First-principles data

trigonal Sn₂GeS₃Se₃ (space group P3m1), neutral germanium-on-tin antisite (Ge_Sn) (site 2 of 2), 36-atom host supercell, chemical potentials taken from the elemental phases by optB88-vdW -> defect formation energy 0.55 eV
monoclinic Mg₂Pb₅S₅Se₂ (space group Cm), neutral selenium-on-lead antisite (Se_Pb) (site 5 of 5), supercell of 42 atoms by r²SCAN -> mean radial displacement of the defect's first coordination shell (positive outward) 0.047 Å, maximum host-atom displacement 0.471 Å